First-principles data

Q: What does HSE give for the Ga-Ga pair (Ga_As–Ga_As) in zinc-blende GaAs [F-43m] (charge +1, spin 1/2, about Cs symmetry, nucleus: Ga with 4 As at 2.44 to 2.45 Å, 5.72 Å from the atom with the most spin, mean of 2 alike) (remark: the ground state is unsure; the isotropic part lacks core polarization)?
A: The isotropic hyperfine parameter a(⁶⁹Ga) is 25.0 MHz and the ⁶⁹Ga anisotropic hyperfine parameter b (A∥ = a + 2b) is 7.23 MHz.

Task: estimate the PBEsol on rescaled r²SCAN geometries result for Ar at a vacancy trap on the W sublattice of WC [P-6m2] (remark: not checked against measurements; the small cell strains the interstitial, raising its energy).
Answer: log10 of the vacancy concentration per host atom required to trap 50% of the Ar at 100 °C -119.1, log10 of the vacancy concentration per host atom required to trap 50% of the Ar at 400 °C -66.3 and log10 of the vacancy concentration per host atom required to trap 50% of the Ar at 800 °C -41.8

Task: estimate the PW6B95-D3(BJ)//ωB97X-D3(BJ) result for the exchange reaction AlH(CH₃)₂(g) + SiCl(CH₃)₃(g) → AlH(CH₃)Cl(g) + Si(CH₃)₄(g) (remark: not checked against measurements).
Answer: enthalpy of activation at 298 K (singlet pathway, from separated reactants) 72.8 kJ/mol

Task: estimate the rev-vdW-DF2//r²SCAN+rVV10 result for the reaction O-H* + SiH(NMe2)3 → O-SiH(NMe2)2* + HNMe2 (first ligand exchange) on hydroxylated ZnO(10-10) (wurtzite) with 3.0 terminal OH, 3.0 bridging OH and 3.0 H₂O per square nanometre (surface cell area 1.34 nm²) (remark: r2SCAN+rVV10 missed its lab check on barriers; a higher saddle may lie on the way; a lower path may exist).
Answer: activation energy from the adsorbed state 0.61 eV and apparent barrier referenced to separated reactants -0.07 eV

Q: What does r²SCAN give for interstitial H in amorphous In-La oxide (In:La = 5:1) (charge +1, as a hydroxyl whose O is bonded to In at 2.18 Å, In at 2.24 Å, La at 2.68 Å, with the next O 1.67 Å from H) (remark: a learned potential made the glass; this method's wavenumbers just missed their lab check)?
A: The ν_O-H (harmonic) is 2934 cm⁻¹, the O–H bond length is 1.006 Å and the Bader charge of H is 0.62 e.

Task: estimate the HSE06 on r²SCAN geometries result for ZnO:Re (P63mc, [Re] = 1.2×10²¹ cm⁻³, 2.78% of Zn sites) (periodic array of neutral dopants, undoped r2SCAN lattice, site symmetry 1, no SOC) (remark: not checked against measurements; another form is close in energy, and other methods may prefer it).
Answer: average energy of the lowest minority-spin Re d-like level in the conduction band referenced to the VBM 4.59 eV, bottom of the lowest minority-spin Re d level in the conduction band, above the valence band edge 4.02 eV, top of the lowest Re d level in the minority-spin channel of the conduction band above the valence band maximum 5.01 eV, occupancy of the lowest-energy minority-spin Re d-like state in the CB 0.0 % and Re character of the lowest minority spin Re d-derived conduction-band level 57 %

Q: What does DD-r²SCAN give for the Si-C pair (Si_Hf–C_O) in baddeleyite-type HfO₂ (O site, CN = 4 (Hf), d_avg = 2.20 Å, M = 1 μB (q = -1), 0 μB (q = -2)) (remark: one charge is never the lowest (negative U); the host also self-traps holes; such barriers missed their lab check, and real ones can be far lower)?
A: The Marcus barrier for hole capture in charge state -2 is 1.79 eV.

Task: estimate the r²SCAN on r²SCAN+rVV10 geometries result for an O atom (bonded to C, and to Zr of the surface) of intact adsorbed acetone on hydroxylated monoclinic ZrO₂ (-111) facet with 4.5 μ-OH groups per nm² (θ = 0.75 nm⁻²) (remark: a bond of the surface opens).
Answer: Bader charge on O in the ground state -1.26 e, Bader charge on O in the core-hole state, including the charge of the hole -0.74 e and gain in QTAIM electron population of the adsorbate due to the core hole (exaggerates the charge transfer) 0.32

Task: estimate the RPBE on r²SCAN geometries result for the recoil ejection of Mg from the surface of initially bare MgO(100), then modified (O replaced by 2 F: 2.8 per nm²) (kick along the outward normal to the Mg atom, which has 4 Mg-F bonds to the surface and is outermost, 1.41 nm² cell at 0 K) (remark: not checked against measurements).
Answer: unrelaxed binding energy of Mg (cost of removal as a neutral atom, all atoms fixed) 12.11 eV

Task: estimate the B3LYP-D4/C-PCM result for aqueous Zr-O scission with H₂O₂ as the etching species (no O-O cleavage, Zr(OH)₃-OZr(OH)₃ cluster for ZrO₂) (1 M etchant, 3 more waters treated explicitly, bond from the metal to the incoming group forms first) (remark: this method missed its lab check; the metal has fewer neighbors than in many solids, so may react far more easily than its film; the metal may hold too few waters; ωB97M-V's barriers on metals are below measured ones; forms with a further bridge, which can be much lower, were left out).
Answer: ΔG at 25 °C from the lower to the upper of the two points defining the ωB97M-V barrier 40.9 kJ/mol

Task: estimate the r²SCAN+rVV10 on r²SCAN geometries result for a single Pt atom inserted into an amorphous SiCN:H network with 39 at.% H (charge state 0, ground-state site in each structural model, averaged over models) (remark: not checked against measurements; the glass is a bond-switching model).
Answer: solution energy with bulk platinum as the reference state 0.68 eV and dissolution energy with respect to a free Pt atom -5.43 eV

Task: estimate the LAK ΔSCF on r²SCAN geometries result for an O atom (of a hydroxyl; neighbours Zn at 2.03 Å (which has 4 O), In at 2.23 Å (5 O), In at 2.24 Å (6 O); H at 0.969 Å; 0.97 Å from the defect) at interstitial H (charge +1; as a hydroxyl; nearest metals Zn at 2.3 Å, In at 2.4 Å, In at 2.6 Å, In at 2.7 Å and In at 3.5 Å) in non-crystalline In–Ga–Zn oxide with [In]:[Ga]:[Zn] = 3:2:1 (remark: a learned potential made the glass; without the cell's charged background, about 0.2 eV higher per unit of positive charge).
Answer: O 1s core-level binding energy shift relative to the O average in the defect-free film 1.69 eV

Q: What does ωB97M-V//ωB97X-D3(BJ) give for the gas-phase ligand exchange B(CH3)3 + Si(CH3)3(N(CH3)2) → B(CH3)2(N(CH3)2) + Si(CH3)4?
A: The ratio of the Eckart tunneling-corrected to the uncorrected rate constant for the highest TS at 100 °C is 1.1, the ratio of the Eckart tunneling-corrected to the uncorrected rate constant for the highest TS at 200 °C is 1, the ratio of the Eckart tunneling-corrected to the uncorrected rate constant for the highest TS at 300 °C is 1 and the ratio of the Eckart tunneling-corrected to the uncorrected rate constant for the highest TS at 400 °C is 1.

Task: estimate the transition-state theory on r²SCAN+rVV10 result for the reaction Si-CH3 + CH3OH → Si-OCH3 + CH4 of one molecule with one Si-CH3 bond in porous OSG (SiCOH) network of composition Si₂₇C₁₈O₄₅H₅₄ with three Si atoms for every two methyl groups (for one representative 1.83 Å Si–C bond, attacked Si coordinated by 3 O and 1 C, leaving C by 3 H and 1 Si, at 110°, 110° and 112° to the breaking bond) (remark: not checked against measurements; the glass is a bond-switching model; no tunnelling or back reaction).
Answer: log10 of the attempt frequency in s⁻¹ at 900 °C, including the zero-point energy factor 12.0

Task: estimate the PBEsol on r²SCAN geometries result for Rh solute in Ti₂N [P4₂/mnm] (Δμ_i ≤ 0 and vacancy E_f ≥ 0 as the only bounds on the rich limits, no limits from other compounds) (remark: not checked against measurements).
Answer: equilibrium E_a for interstitial diffusion from the ground-state site, Ti-rich 1.94 eV and equilibrium E_a for interstitial diffusion from the ground-state site, N-rich 4.15 eV

Q: What does HSE06 on r²SCAN geometries give for an O atom (bonded to 1 In and 4 Zn; 3.98 Å from the defect) at interstitial H (charge -1; as a hydroxyl; nearest metals Zn at 2.2 Å, Zn at 2.5 Å, Zn at 2.6 Å, In at 2.8 Å and In at 2.9 Å) in amorphous In-Zn oxide (In:Zn = 1:2) (remark: such values missed their lab check; a learned potential made the glass; it may ionize in a larger cell; metals trap two of the electrons, and in HSE06 such forms are almost never as stable as charge +1)?
A: The ¹⁷O quadrupole coupling C_Q (eQV_zz/h) is 1.31 MHz.